Simulation summary

According to GGA-PBEsol, Zr substituting for Sc (site 2 of 2) in Sc2Au2SnGe [P-4m2] (1 in 8) has an energy of substitution of 1.0 eV.
According to DFT-LDA, an As_{Te} center (next to 1 Cd and 3 Hg) in Cd2HgSTe2 [P3m1, #156] (substitution level 1/8) (remark: doubtful: it includes the strain energy of another functional's geometry) has an energy of substitution of 0.8 eV.
According to GGA-PBE, a S_{P} center in 2H-AlP (substitution level 1/18) (remark: doubtful: it includes the strain energy of another functional's geometry) has an energy of substitution of 0.6 eV.
At the GGA-PBE level, Ge substituting for Ga in GaAs [P3m1] (1 in 18) (remark: doubtful: it includes the strain energy of another functional's geometry) shows an energy of substitution of 1.0 eV.
At the GGA-PBE level, Mg substituting for Ti (site 2 of 3) in Ti4Mo4C5 [Cm] (1 in 8) shows an energy of substitution of 1.8 eV.
At the GGA-PBEsol level, a N_{O} center (next to 1 Ir and 2 Nb) in Ir2NbVO8 [Pmmm, #47] (substitution level 1/16) shows an energy of substitution of 2.7 eV.
At the GGA-PBE level, Al substituting for Zn in ZnSnPAs [Pmm2] (1 in 8) shows an energy of substitution of -0.1 eV.
At the r²SCAN level, a Sn_{Sb} center (4-fold site) in Ni2AuAlSb2 [R3m, #160] (substitution level 1/8) (remark: doubtful: it includes the strain energy of another functional's geometry) shows an energy of substitution of 0.0 eV.
At the PBE+D3(BJ) level, an As_{N} center in AlN (substitution level 1/18) (remark: doubtful: it includes the strain energy of another functional's geometry) shows an energy of substitution of 5.5 eV.
At the r²SCAN level, a Co_{Cu} center in pyrite-type CuSe2 (substitution level 1/8) (remark: doubtful: it includes the strain energy of another functional's geometry) shows an energy of substitution of -0.6 eV.
At the rev-vdW-DF2 level, an I_{S} center (3-fold site) in Sb2S3 [R-3m, #166] (substitution level 1/21) shows an energy of substitution of 0.3 eV.
According to PET-OMat-S (machine-learned potential), a Ga_{Al} center in B20 PtAl [P2_13, #198] (substitution level 1/16) has an energy of substitution of 0.9 eV.
At the GGA-PBE level, Al substituting for Zn in cubic perovskite RbZnF3 [Pm-3m] (1 in 8) (remark: doubtful: it includes the strain energy of another functional's geometry) shows an energy of substitution of -2.2 eV.
According to PET-MAD-S 1.6 (machine-learned potential), a Si_{Ga} center in YTi2Ga4 [I4/mmm, #139] (substitution level 1/16) has an energy of substitution of -0.1 eV.
According to rev-vdW-DF2, a Br_{Se} center (site 1 of 4) in MoSeTe [Pm, #6] (substitution level 1/8) has an energy of substitution of -0.3 eV.
At the r²SCAN level, a Cl_{O} center (2-fold site) in Al2H3P3O9 [P6_3/m, #176] (substitution level 1/18) (remark: doubtful: it includes the strain energy of another functional's geometry) shows an energy of substitution of 4.7 eV.